Computed values

amorphous In-Ga-O with In:Ga = 3:1, In atom (neighbours O at 2.09, 2.14, 2.21, 2.24 and 2.28 Å; H at 1.84 Å; nearest metal Ga at 3.09 Å; 1.84 Å from the defect) at an O vacancy holding two H (charge 0; as two H on metals; the missing O was bonded to 3 In and 1 Ga; nearest metals In at 2.1 Å, Ga at 2.2 Å, In at 2.3 Å, In at 2.4 Å and In at 3.3 Å) | r²SCAN (remark: not checked against measurements; a learned potential made the glass; with the core hole its sign may differ) | initial-state In 1s core-level binding energy shift relative to the In average in the defect-free film -0.19 eV | initial-state In 1s core-level shift (CLS) from the same atom's binding energy in the pristine structure -0.16 eV
amorphous indium gallium zinc oxide with an atomic ratio of In:Ga:Zn = 2:3:1, In atom (with a share of the trapped electrons; neighbours O at 2.08, 2.22, 2.25 and 2.56 Å; nearest metal Ga at 2.68 Å; 5.34 Å from the defect) at interstitial H (charge -1; as a hydroxyl; nearest metals Ga at 2.6 Å, Ga at 2.6 Å, Ga at 2.8 Å, Ga at 3.4 Å and Zn at 3.4 Å) | r²SCAN (remark: not checked against measurements; a learned potential made the glass; it may ionize in a larger cell; metals trap two of the electrons, and in HSE06 such forms are almost never as stable as charge +1; without the cell's charged background, about 0.2 eV higher per unit of positive charge; with the core hole its sign may differ) | initial-state In 1s core-level binding energy shift relative to the In average in the defect-free film -0.12 eV | initial-state In 1s core-level shift (CLS) from the same atom's binding energy in the pristine structure -0.49 eV
In₂O₃ in the amorphous phase, In atom (bonded to 6 O; 2.68 Å from the defect) at interstitial H (charge +1; as a hydroxyl; nearest metals In at 2.6 Å, In at 2.6 Å, In at 2.6 Å, In at 2.7 Å and In at 2.8 Å) | r²SCAN (remark: not checked against measurements; a learned potential made the glass; without the cell's charged background, about 0.2 eV higher per unit of positive charge; with the core hole its sign may differ) | initial-state In 1s core-level binding energy shift relative to the In average in the defect-free film 0.34 eV | initial-state In 1s core-level shift (CLS) from the same atom's binding energy in the pristine structure 0.15 eV
amorphous In-Zn oxide (In:Zn = 2:1), In atom (bonded to 5 O; to 6 O without the defect; 2.61 Å from the defect) at an O vacancy (charge +2; the missing O was bonded to 3 In and 1 Zn; nearest metals In at 2.3 Å, In at 2.5 Å, In at 2.6 Å, In at 2.8 Å and Zn at 2.9 Å) | r²SCAN (remark: not checked against measurements; a learned potential made the glass; includes a lasting rearrangement of the glass; without the cell's charged background, about 0.2 eV higher per unit of positive charge; with the core hole its sign may differ) | initial-state In 1s core-level binding energy shift relative to the In average in the defect-free film 0.22 eV | initial-state In 1s core-level shift (CLS) from the same atom's binding energy in the pristine structure -0.14 eV
amorphous indium gallium zinc oxide with an atomic ratio of In:Ga:Zn = 10:1:1, In atom (neighbours O at 2.05, 2.09, 2.11, 2.16 and 2.24 Å; nearest metal In at 3.13 Å; 3.68 Å from the defect) at an O vacancy (charge +2; the missing O was bonded to 3 In and 1 Ga; nearest metals Ga at 2.0 Å, In at 2.3 Å, In at 2.4 Å, In at 2.9 Å and In at 3.5 Å) | r²SCAN (remark: not checked against measurements; a learned potential made the glass; includes a lasting rearrangement of the glass; without the cell's charged background, about 0.2 eV higher per unit of positive charge; with the core hole its sign may differ) | initial-state In 1s core-level binding energy shift relative to the In average in the defect-free film 0.00 eV | initial-state In 1s core-level shift (CLS) from the same atom's binding energy in the pristine structure -0.40 eV
amorphous indium gallium zinc oxide with an atomic ratio of In:Ga:Zn = 1:3:6, In atom (bonded to 6 O; 3.27 Å from the defect) at interstitial H (charge -1; as H on metal; nearest metals Zn at 1.6 Å, Zn at 1.8 Å, Ga at 2.5 Å, Zn at 3.1 Å and In at 3.2 Å) | r²SCAN (remark: not checked against measurements; a learned potential made the glass; usually not the lowest form at this charge; without the cell's charged background, about 0.2 eV higher per unit of positive charge; with the core hole its sign may differ) | initial-state In 1s core-level binding energy shift relative to the In average in the defect-free film 0.02 eV | initial-state In 1s core-level shift (CLS) from the same atom's binding energy in the pristine structure 0.01 eV
amorphous In-Zn-O with In:Zn = 5:1, In atom (bonded to 5 O; 3.66 Å from the defect) at an O vacancy (charge +2; the missing O was bonded to 3 In; nearest metals In at 2.3 Å, In at 2.5 Å, In at 2.8 Å, In at 3.2 Å and In at 3.2 Å) | r²SCAN (remark: not checked against measurements; a learned potential made the glass; without the cell's charged background, about 0.2 eV higher per unit of positive charge; with the core hole its sign may differ) | initial-state In 1s core-level binding energy shift relative to the In average in the defect-free film 0.51 eV | initial-state In 1s core-level shift (CLS) from the same atom's binding energy in the pristine structure 0.04 eV
amorphous indium gallium zinc oxide with an atomic ratio of In:Ga:Zn = 2:1:3, In atom (bonded to 6 O; 2.65 Å from the defect) at interstitial H (charge +1; as a hydroxyl; nearest metals Zn at 2.3 Å, Ga at 2.5 Å, Ga at 2.6 Å, In at 2.6 Å and In at 2.9 Å) | r²SCAN (remark: not checked against measurements; a learned potential made the glass; without the cell's charged background, about 0.2 eV higher per unit of positive charge; with the core hole its sign may differ) | initial-state In 1s core-level binding energy shift relative to the In average in the defect-free film 0.00 eV | initial-state In 1s core-level shift (CLS) from the same atom's binding energy in the pristine structure 0.15 eV
amorphous In-Ga-O with In:Ga = 1:2, In atom (bonded to 5 O and 1 H; to 5 O without the defect; 2.45 Å from the defect) at interstitial H (charge -1; as H on metal; nearest metals Ga at 1.7 Å, In at 1.9 Å, In at 2.4 Å, Ga at 2.9 Å and Ga at 3.4 Å) | r²SCAN (remark: not checked against measurements; a learned potential made the glass; usually not the lowest form at this charge; without the cell's charged background, about 0.2 eV higher per unit of positive charge; with the core hole its sign may differ) | initial-state In 1s core-level binding energy shift relative to the In average in the defect-free film 0.48 eV | initial-state In 1s core-level shift (CLS) from the same atom's binding energy in the pristine structure -0.07 eV
amorphous In-Ga-Zn oxide (In:Ga:Zn = 3:1:1), In atom (bonded to 6 O; 3.54 Å from the defect) (the higher in shift of 2 such) at an O vacancy with one H 2.1 Å away (charge -1; as H on metal; the missing O was bonded to 1 In and 3 Zn; the metals nearest to the vacant site are Zn at 1.6 Å, Zn at 1.9 Å, In at 2.0 Å, Zn at 2.7 Å and Zn at 3.3 Å) | r²SCAN (remark: not checked against measurements; a learned potential made the glass; it may ionize in a larger cell; metals trap two of the electrons, and in HSE06 such forms are almost never as stable as charge +1; without the cell's charged background, about 0.2 eV higher per unit of positive charge; with the core hole its sign may differ) | initial-state In 1s core-level binding energy shift relative to the In average in the defect-free film 0.08 eV | initial-state In 1s core-level shift (CLS) from the same atom's binding energy in the pristine structure -0.13 eV
amorphous indium gallium zinc oxide with an atomic ratio of In:Ga:Zn = 4:1:1, In atom (neighbours O at 2.13, 2.16, 2.20, 2.25 and 2.28 Å; H at 1.78 Å; nearest metal In at 3.21 Å; 1.78 Å from the defect) at an O vacancy holding two H (charge 0; as two H on metals; the missing O was bonded to 3 In; nearest metals In at 2.1 Å, In at 2.2 Å, In at 2.2 Å, In at 3.0 Å and In at 3.4 Å) | r²SCAN (remark: not checked against measurements; a learned potential made the glass; with the core hole its sign may differ) | initial-state In 1s core-level binding energy shift relative to the In average in the defect-free film 0.03 eV | initial-state In 1s core-level shift (CLS) from the same atom's binding energy in the pristine structure 0.08 eV
amorphous indium gallium zinc oxide with an atomic ratio of In:Ga:Zn = 1:2:1, In atom (bonded to 6 O; 3.47 Å from the defect) at interstitial H (charge -1; as a hydroxyl; nearest metals Ga at 2.3 Å, Ga at 2.4 Å, In at 2.5 Å, Ga at 2.6 Å and In at 2.9 Å) | r²SCAN (remark: not checked against measurements; a learned potential made the glass; metals trap two of the electrons, and in HSE06 such forms are almost never as stable as charge +1; includes a lasting rearrangement of the glass; without the cell's charged background, about 0.2 eV higher per unit of positive charge; with the core hole its sign may differ) | initial-state In 1s core-level binding energy shift relative to the In average in the defect-free film 0.13 eV | initial-state In 1s core-level shift (CLS) from the same atom's binding energy in the pristine structure -0.04 eV